Simulation summary

DFT-r2SCAN run on O-vacancy defect in an a-In-W-O film composition of In:W = 5:1 (atomic) (remark: a learned potential made the glass; not checked against measurements) finished: SD over sites of the lowest one-hop vacancy diffusion barrier, charge state +2 = 0.39 eV
DFT-r2SCAN run on amorphous GaZnO_x (Ga/Zn = 1/5), O atom (bonded to 4 Zn at 1.95 to 2.06 Å) (the lower in coupling of 2 such), quenched structure 6, no defects (remark: such values missed their lab check; a learned potential made the glass) finished: C_Q (e²qQ/h) of ¹⁷O = -1.68 MHz, EFG asymmetry parameter η = 0.27
r2SCAN on HSE06 geometries run on hexagonal gallium mononitride, Li_Ga–S_N, charge +1, spin 1, about Cs symmetry, nucleus: N with 3 Ga at 1.94 to 1.98 Å and 1 Li at 2.12 Å, with the most spin, mean of 2 alike (remark: in a test radical the isotropic part was over 25% off the all-electron value) finished: isotropic hyperfine parameter A_iso of ¹⁴N = 23.1 MHz, nitrogen-14 anisotropic hyperfine parameter (A∥ − a)/2 = 16.3 MHz
PBEsol on HSE06 geometries run on monoclinic hafnium dioxide, Sc_Hf–Si_Hf, charge 0, spin 1/2, about C1 symmetry, nucleus: Hf with 7 O at 2.02 to 2.33 Å, 3.54 Å from the atom with the most spin (remark: a lower, rearranged state exists; the isotropic part lacks core polarization) finished: Hf-177 isotropic HFCC = -9.27 MHz, ¹⁷⁷Hf anisotropic hyperfine parameter b (A∥ = a + 2b) = 0.69 MHz
binary-encounter-Bethe (BEB) theory on G0W0 levels//ωB97X-D3(BJ) run on gaseous ZrF2(OH)2, name: difluorodihydroxozirconium (remark: not checked against measurements) finished: total cross section for ionization by electron impact at 15 eV = 0.542 Å², total cross section for ionization by electron impact at 20 eV = 2.51 Å², total cross section for ionization by electron impact at 30 eV = 5.58 Å², total cross section for ionization by electron impact at 50 eV = 8.73 Å², total cross section for ionization by electron impact at 70 eV = 9.99 Å², total cross section for ionization by electron impact at 100 eV = 10.4 Å²
r2SCAN on HSE06 geometries run on zinc-blende gallium monoarsenide, Ga_As–S_As, charge +1, spin 1, about Cs symmetry, nucleus: Ga with 3 As at 2.44 to 2.47 Å and 1 Ga at 2.52 Å, 2.52 Å from the atom with the most spin (remark: the ground state is unsure; the isotropic part lacks core polarization; in a test radical the isotropic part was over 25% off the all-electron value) finished: ⁶⁹Ga isotropic hyperfine coupling = 108 MHz, Ga-69 dipolar hyperfine constant A_dip (A∥ = A_iso + 2A_dip) = 23.3 MHz
LAK on r2SCAN geometries run on CdTe (space group F-43m) doped with 9.0×10²⁰ cm⁻³ Cl occupying 6.25% of the Te sublattice, without spin-orbit coupling, r2SCAN+rVV10 cell size and shape kept as before doping, periodically spaced neutral dopants (remark: the same calculation in HSE06 missed its lab check) finished: calculated bandgap shift of the undoped host with the same number of added electrons and a uniform compensating background = -0.008 eV
LAK on r2SCAN geometries run on amorphous InZnO_x (In/Zn = 1/3), O atom (bonded to 4 Zn; 3.93 Å from the defect) at interstitial H (charge +1; as a hydroxyl; nearest metals Zn at 2.4 Å, Zn at 2.5 Å, Zn at 2.7 Å, In at 2.8 Å and Zn at 3.0 Å) (remark: such values missed their lab check; a learned potential made the glass; the sign means little, as η is near 1) finished: C_Q (e²qQ/h) of ¹⁷O = 1.97 MHz
DFT-PBEsol run on Y-substituted m-phase Hf₀.₂₅Zr₀.₇₅O₂ (P21/c) with an Y cation fraction of 6.25% and a compensating O-vacancy fraction of 1.56%, zero pressure, one Zr₂₃Hf₇Y₂O₆₃ SQS (remark: not checked against measurements) finished: total energy difference with respect to the polar Pca2_1 polymorph = -45.9 meV per formula unit
harmonic transition-state theory on rev-vdW-DF2 run on the reaction (CH3)2NNH2* → CH3N(CH2)NH2* + H* on Mo(110) precovered with 1.1 PhMe per nm², 1.75 nm² cell (remark: this method missed its lab check on clean surfaces' barriers; may be too fast, as any rise to the separated fragments isn't counted) finished: log10(k_1/s⁻¹), forward step, T = 200 °C = 9.3, log10(k_1/s⁻¹), forward step, T = 300 °C = 9.9, log10(k_1/s⁻¹), forward step, T = 400 °C = 10.3
transition-state theory on r2SCAN+rVV10 run on adsorbed Ir monomer on compressively strained Al(111) (3%, biaxial) (remark: not checked against measurements; the prefactor is assumed, and may be tenfold off) finished: adatom-surface atom exchange rate per path at 25 °C = 20000 s⁻¹, adatom-surface atom exchange rate per path at 100 °C = 1.3e+06 s⁻¹, adatom-surface atom exchange rate per path at 250 °C = 1.6e+08 s⁻¹, adatom-surface atom exchange rate per path at 400 °C = 2.4e+09 s⁻¹
HSE06 on r2SCAN geometries run on amorphous InGaO_x (In/Ga = 1/5), Ga atom (neighbours O at 1.85, 1.85 and 1.85 Å; nearest metal Ga at 2.78 Å; 1.99 Å from the defect) with the most spin in its sphere at an O vacancy (charge +1; the missing O was bonded to 3 Ga; nearest metals Ga at 1.9 Å, Ga at 2.0 Å, Ga at 2.4 Å, Ga at 2.9 Å and In at 3.7 Å) (remark: not checked against measurements; a learned potential made the glass; this method's Ga and In couplings were 30 to 70% too small in two measured radicals; the isotropic part lacks core polarization; this form is never the stable one in HSE06) finished: ⁶⁹Ga Fermi-contact hyperfine constant = 1262 MHz, principal value of A(⁶⁹Ga) with the smallest magnitude = 1204 MHz, intermediate-magnitude principal value of the ⁶⁹Ga hyperfine tensor = 1207 MHz, ⁶⁹Ga HFC tensor principal value of greatest magnitude = 1374 MHz
DFT-PBEsol run on SiO₂(101) (α-cristobalite, 4.9 single silanols/nm²), band of the O-H stretch of OH bonded to Si (one mode per cell) at the reacting site after the step O-H* + HfCp2Cl2 → O-Hf(C5H5)2Cl* + HCl, lateral cell size 1.6 nm² (remark: the product may have lower forms) finished: avg. bond length (stretching bonds) = 0.973 Å
DFT-r2SCAN run on WC (tungsten monocarbide) in P6̄m2, P bound to the C vacancy, P coordinated by 6 W and 8 C, vacancy formation energy included, P from PH₃ releasing H₂, removed C referenced to elemental C (remark: not checked against measurements) finished: E_sol (no ZPE) = 1.14 eV, heat of solution with zero-point correction = 0.99 eV
PBE0-D3(BJ)/SMD//B3LYP-D4 run on the aqueous cleavage of the Si-N bond of Si(OH)3-NHBH2 (a cluster model of SiBN) by HF with H3O⁺, 3 further explicit waters, etchant at 1 mol/L, its parts already together, associative path (remark: this method missed its lab check) finished: Gibbs free energy of the reactant complex relative to the separated reactants at 25 °C = 16.5 kJ/mol
HSE06-D3(BJ)//r2SCAN+rVV10 run on surface-fluorinated β-Ga₂O₃(010), 11.6 F nm⁻², ligand transfer F* + AlCl(CH3)2 → CH3* + AlFCl(CH3), which hands CH3 to a top Ga atom (originally bonded to 3 F and 2 O; already with 2 CH3 in place of as many F; already 2.8 Å from its original site), lateral cell area of 1.37 nm² (remark: not checked against measurements; other bonds change too; the surface is metastable, as it has a lower form) finished: reaction energy from the separated reactants to the separated products = -0.43 eV
r2SCAN on r2SCAN+rVV10 geometries run on W-site-doped 2H-WSe₂ (P63/mmc) with an atomic ratio V/(W + V) of 4.17% (6.7×10²⁰ cm⁻³), bulk layered structure, periodically repeated neutral impurities, r2SCAN+rVV10 lattice of the pure host, spin-orbit coupling not included (remark: not checked against measurements) finished: energy of the conduction valley at 0.25 along K→H above the CBM, undoped host = 0.255 eV, change upon doping in the energy offset from the CBM of the conduction valley at fractional position 0.25 on the path from K to H = -0.031 eV, energy separation of the K valence valley below the VBM in the pristine host = 0.225 eV, change on doping in the depth of the valence valley at K below the valence band edge = -0.043 eV
r2SCAN+rVV10 run on perovskite-type SrZrO₃ in which cerium replaces 1 of the zirconium atoms in 8 formula units, space group P1̄, zero stress (remark: not checked against measurements) finished: proportion of the valence band edge derived from oxygen states = 0.84, proportion of the valence band edge derived from cerium states = 0.12, fractional contribution of cerium to the conduction band edge = 0.99
PBEsol on rescaled r2SCAN geometries run on HfC (hafnium(IV) carbide) in Fm3̄m, F bound to the C vacancy, F neighboring 6 Hf, incl. C vacancy formation, μ_F from F₂(g), μ_C from pure C (remark: not checked against measurements) finished: E_sol (no ZPE) = -3.01 eV, solution energy including r2SCAN zero-point energy = -3.00 eV
PBEsol ΔSCF on r2SCAN+rVV10 geometries run on Si-terminated bare CoSi₂(111) surface (outermost trilayer Si-Co-Si), surface Co atom (bonded to 7 Si, and to Br of the adsorbate; 0.5 Å below the adsorbate-free surface's top heavy atom; one of 2 alike) beside intact adsorbed TiBr4, 0.91 nm⁻² coverage (remark: its lab check passed, but had no case like this; partly dissociated, with a bond stretched by over 18%; at best metastable, as a reacted form is lower) finished: ΔE_B(Co 2p3/2) relative to the substrate line = -0.31 eV
PBEsol ΔSCF on r2SCAN geometries run on wurtzite aluminium nitride in P6₃mc, B_Al–Mg_Al, charge -1, atom: Mg with 4 N at 2.01 to 2.07 Å, part of the defect (remark: such values missed their lab check, which had only other elements; the frozen core may make Mg's shifts 10 to 20% too large) finished: Mg 2p BE shift referenced to the magnesium-on-aluminum defect with charge -1 = 0.11 eV
DFT-r2SCAN run on amorphous In2O3, O atom (bonded to 4 In; 3.54 Å from the defect) at an O vacancy (charge +2; the missing O was bonded to 4 In; nearest metals In at 2.1 Å, In at 2.3 Å, In at 2.6 Å, In at 2.7 Å and In at 3.3 Å) (remark: not checked against measurements; a learned potential made the glass; without the cell's charged background, about 0.2 eV higher per unit of positive charge; with the core hole its sign may differ) finished: initial-state O 1s core-level binding energy shift relative to the O average in the defect-free film = 0.17 eV, O 1s binding energy shift in the initial-state approximation, relative to the same atom without the defect = -0.01 eV
transition-state theory on r2SCAN+rVV10 run on hydroxylated α-Al₂O₃(0001) surface with 15.3 nm⁻² of bridging OH, reaction O-H* + O-Ga(OH)2* → (O)2Ga(OH)* + H2O (condensation; following O-H* + GaMe3 → O-GaMe2* + CH4 and then O-GaMe2* + H2O → O-GaMe(OH)* + CH4 and then O-GaMe(OH)* + H2O → O-Ga(OH)2* + CH4; the grafted Ga is bonded to one O and one OH of the surface), periodic cell with a 1.37 nm² cross section (remark: not checked against measurements; the products lie above the transition state) finished: log₁₀ k at 100 °C (barrier crossing, k in s⁻¹) = 2.8, log₁₀ k at 200 °C (barrier crossing, k in s⁻¹) = 4.9, log₁₀ k at 300 °C (barrier crossing, k in s⁻¹) = 6.2, log₁₀ k at 400 °C (barrier crossing, k in s⁻¹) = 7.1
rev-vdW-DF2 on r2SCAN+rVV10 geometries run on glassy MgAl₂O₄, one H2 molecule, energetically preferred site in one glass model, centered 2.37 Å from the nearest atom of the unperturbed network, closest approach H–O at 2.31 Å (remark: not checked against measurements; a learned potential made the glass) finished: solution energy (relative to the free gas, negative if bound) = 0.35 eV
r2SCAN molecular dynamics run on AlAs (aluminium arsenide) in F4̄3m, Al primary knock-on atom (PKA), struck atom coordinated to 4 As, 144 atoms per cell, 0 K, momentum transfer along [0.27 -0.77 1], 48° off the direction to a bonded atom, Al lying 3.9 Å downrange at a lateral offset of 1.0 Å (remark: not checked against measurements) finished: stored energy E_stored of the relaxed displacement damage from a primary knock-on atom of 10.9 eV = 5.43 eV, stored energy E_stored of the relaxed displacement damage from a primary knock-on atom of 11.9 eV = 5.43 eV
DFT (LDA) run on a bilayer of SnSSe (S-Sn-Se from the bottom) on SnSe2 sliding from AbC AcB to AbC BaC stacking, sites lettered from the bottom, anions in capitals, strained to a common lattice (remark: not checked against measurements) finished: theoretical interlayer shear strength, sliding out of AbC BaC stacking = 656 MPa
HSE06 on r2SCAN geometries run on amorphous phase of In-Ga-Zn-O with 1:3:6 cation stoichiometry, O atom (bonded to 1 In, 1 Ga and 1 Zn at 1.84 to 2.10 Å), quenched structure 7, no defects (remark: such values missed their lab check; a learned potential made the glass) finished: C_Q (e²qQ/h) of ¹⁷O = 4.95 MHz
r2SCAN+rVV10//rev-vdW-DF2 run on the reaction Hf(CH3)2(NH3)Cp2* → Hf(CH3)2Cp2* + NH3* on Hf/N-terminated HfN(100) (remark: the same calculation in rev-vdW-DF2 missed its lab check; an adsorbate's ring lies on the surface, and has nearly left its metal; no saddle was found on the path; the top lies below the separated reactants or products) finished: barrier along the proposed path, relative to the adsorbed reactant = 0.70 eV
LDA on rescaled PBEsol geometries run on Pt in Fm-3m, (132) surface, unreconstructed, vicinal to (111) (remark: not checked against measurements) finished: work function φ = 5.81 eV [measured: Pt (Fm-3m): work function = 5.3 eV (in vacuum)]
DD-PBE0 on HSE06 geometries run on ZrSiO4 in I41/amd, Y on Zr's site, charge 0, spin 1/2, about C1 symmetry, nucleus: O with 1 Si at 1.66 Å and 2 Zr at 2.22 to 2.29 Å, 2.32 Å from the atom with the most spin (remark: the defect's images may have set the spin's place) finished: ¹⁷O isotropic hyperfine coupling constant = -49.4 MHz, uniaxial hyperfine constant b of the oxygen-17 nucleus (A∥ = a + 2b) = -55.1 MHz, integrated spin magnetization in the atom's Voronoi volume = 0.331 electrons
DFT-HSE06 run on MgZn₃Se₄ in P4̄3m, P_Zn defect, ordered alloy (remark: the host's gap may be too narrow) finished: trap level E_t − E_v (+/0) = 1.64 eV, trap depth E_c − E_t (+/0) = 0.99 eV, trap level E_t − E_v (0/−) = 2.16 eV, trap depth E_c − E_t (0/−) = 0.48 eV
PBE0-D3(BJ)/SMD//B3LYP-D4 run on reaction CH₃C(O)OOH + SiF(OH)₂(GeH₃) → CH₃COOH + SiF(OH)₂(OGeH₃) in aqueous solution, solutes in molecular (undissociated) form, 1 M in pure water, implicit solvation only (remark: checked against only a few measurements) finished: reaction free energy at 25 °C = -452.1 kJ/mol